{"formula": "MgRu2Sn2 intermetallic", "sg": "P4/mbm", "xc": "r2SCAN", "D(EF) [per eV per atom]": 0.36}
{"formula": "Cl1 O2 Sr1 Tl1", "sg": "P21/m", "xc": "HSE06", "calculated Eg [eV]": 3.39}
{"formula": "Pb2ThF8 (lead thorium fluoride)", "sg": "C2/m", "xc": "r2SCAN+rVV10 shifted to the HSE06 gap", "n (λ = 589 nm, E nearly ⊥ bc)": 1.77, "refractive index along the b axis at 589 nm": 1.78, "refractive index n for 589 nm light polarised at 3° to the c axis": 1.80}
{"formula": "RaLa2Mn2O7 (radium lanthanum manganese oxide)", "sg": "I4/mmm", "xc": "HSE06", "calculated band gap in one spin channel [eV]": 4.37}